rev-vdW-DF2 predicts that a freestanding sheet of carbon (C) (two layers, parallel, C over C) has a bilayer binding energy of 0.271 J/m².